First-principles data

Compound	Symmetry	Case	Method	Result	experiment
CoAl	R-3m	Ga-for-Co substitution, substituted fraction x = 1/16	GGA-PBEsol	N(E) within ~0.4 eV of EF 0.879 states/eV per atom; degree of spin polarisation around EF -23.24 %; net spin magnetization integrated over the cell 7.384 Bohr magnetons; highest spin moment of any atom 0.645 Bohr magnetons	-
HfZrCN(11-20)	R3m	t_film = 4.9 Å	GGA-PBEsol	E_vac − EF 3.46 eV	-
MoW2S6	-	ultrathin sheet	rSCAN	VBM depth below vacuum 6.05 eV	-
ordered Si0.5Ge1.5N2O	P1	-	GGA-PBE	mean interatomic distance between silicon and its 4 nearest neighbouring atoms 1.718 Å	-
In3Ga5Te3Se5	P3m1	neutral Se vacancy (site 1 of 5), 48-atom cell, from the pure elements	PET-MAD-S 1.6+D3(BJ) (machine-learned potential)	defect formation energy 3.59 eV	-
B1 YN	-	-	WC	arithmetic mean of the Voigt and Reuss shear moduli 127.2 GPa; VRH Young's modulus 305.8 GPa; C11 345.4 GPa; C12 84.00 GPa; C44 125.0 GPa; Poisson's ratio from the Hill-averaged bulk and shear moduli 0.202	-
rhombohedral graphite (C)	R-3m	-	HSE06	calculated occupied-unoccupied gap 0.058 eV	-
LaYO3	P3m1	-	GGA-PBEsol	mean atomic volume 14.6 Å3/atom	-
HfTe2	P-3m1	neutral Hf vacancy defect, 27 atoms per supercell	PBE+D3(BJ)	N(E) within ~0.4 eV of EF 0.394 states/eV per atom	-
Al7Ga	Fm-3m	-	GGA-PBE	calculated band gap Eg 0.00 eV	-
PdNb2Se5S	-	ultrathin sheet	PET-OMat-S (machine-learned potential)	formation energy from the elements -0.73 eV atom⁻¹	-
beta-Si3N4	P63/m	-	GGA-PBE	calculated largest eigenvalue gap in the neighborhood of the Fermi level 4.279 eV; calculated occupied-unoccupied gap 4.279 eV	Si3N4 (amorphous): band gap 5.0 eV (stoichiometric)